Calculated properties

With r2SCAN, with independent particles, we obtain for orthorhombic Co3Al2B2 in Cmmm, No. 65 a thin-film extinction coefficient (k) at λ = 248 nm of 1.78 and a refractive index n of the film at 248 nm of 2.74.